With PBE0-D3(BJ), we obtain for the gas-phase reaction Rh(EtCp)(C2H4)2 + H2 → RhH(C2H4)2 + EtCpH an absolute wavenumber of the transition state's imaginary normal mode of 1113 cm^-1, a d‡(H···H), breaking bond of 1.179 Å, a breaking Rh-C bond length in the transition state of 2.721 Å, a transition-state C-H bond length (bond being formed) of 1.452 Å and a transition-state Rh-H bond length (bond being formed) of 1.621 Å.